Q: What does optB86b-vdW give for an antiparallel bilayer of MoSe2 on WSe2 midway between AbA BaB and AbA CbC stacking (sites lettered from the bottom, anions in capitals, strained to a common lattice) (remark: not checked against measurements)?
A: The electrostatic potential jump from the vacuum below to the vacuum above is -34.7 mV.

Q: What does scalar-relativistic r2SCAN give for a two-atom system of uncharged Ne and Ba in free space (lowest electronic state found) (remark: the basis may hold a barely bound electron too tightly)?
A: The E(next) − E(lowest) for the electron configurations found at R = 0.35 Å is 0.92 eV.

Task: estimate the RPBE result for a silicon adatom on tungsten (110) (remark: not checked against measurements).
Answer: energy change on adsorbing an isolated atom on the surface (negative if bound) -5.328 eV

Task: estimate the DFT (r2SCAN) result for P on Si's site in ZrSiO4 [I41/amd] (charge +1) (remark: such values missed their lab check, which had only other elements).
Answer: Zr 3d core-electron binding energy shift ΔCEBE referenced to defect-free bulk (initial-state model, mean of 2 atoms at a distance of 3.0 Å from the defect centre) 0.43 eV and Zr 3d core-electron binding energy shift ΔCEBE referenced to defect-free bulk (initial-state model, mean of 2 atoms at a distance of 3.7 Å from the defect centre) 0.39 eV

Q: What does transition-state theory on RPBE//r2SCAN+rVV10 give for the ligand transfer O* + SO2Cl2 → O-SO2Cl* + Cl*, which hands Cl to a top Hf atom (originally bonded to 6 O) on unmodified (-111) face of monoclinic-phase HfO2 (1.31 nm² cell) (remark: not checked against measurements; the barrier may be largely the molecule's release from another site; the ligand ends on another atom; this method's largest rise lies between other states)?
A: The log10 of the rate per empty site in s⁻¹ for gas-phase reactant at 1 Torr crossing the barrier at 150 °C is -9.5, the log10 of the rate per empty site in s⁻¹ for gas-phase reactant at 1 Torr crossing the barrier at 250 °C is -7.6 and the log10 of the rate per empty site in s⁻¹ for gas-phase reactant at 1 Torr crossing the barrier at 350 °C is -6.3.

Task: estimate the PBEsol ΔSCF on HSE06 geometries result for a Si atom (bonded to 3 O at 1.55 to 1.64 Å and 1 N at 1.78 Å; 1.1 Å into the amorphous SiO2 from the interface at the N face (000-1) of GaN) in a stack of SiO2 on polar-face GaN (remark: atoms' shifts narrowly missed their lab check; one small model of the interface; the frozen core made Si's shifts 12% too large in test molecules).
Answer: Si 2p CLS vs. mean BE inside a-SiO2 -0.76 eV, Si 2p BE shift due to initial-state effects, relative to the average BE inside the a-SiO2 layer -0.20 eV and final-state term of ΔEB(Si 2p) relative to the mean line inside the a-SiO2 -0.56 eV

Q: What does r2SCAN+rVV10 give for dichlorobis(cyclopentadienyl)hafnium adsorbed on bare Mo(110) (1.12 nm² cell)?
A: The change in the surface-normal dipole moment per cell on adsorption, positive if its positive end is on the vacuum side is 1.04 e Å, the work-function shift on adsorption is -1.72 eV, the shift in the adsorption energy due to zero-point vibrations is -0.04 eV and the harmonic entropy change of adsorption, ΔS_ads(250 °C, 1 bar) is -198 J/(mol K).

Task: estimate the DFT (r2SCAN) result for C at an interstitial site of the Σ5 (310)[001] symmetrical tilt boundary in CsCl-structured NiAl (one solute atom per 0.78 nm²) (remark: not checked against measurements).
Answer: interstitial segregation energy from bulk NiAl at the lowest-energy segregation site (negative if exothermic) -2.00 eV